When Sr₈As₂Te₅ (R3̄m) is calculated with r2SCAN+rVV10, the density is 4.57 g/cm³ and the cohesive energy is 4.07 eV/atom.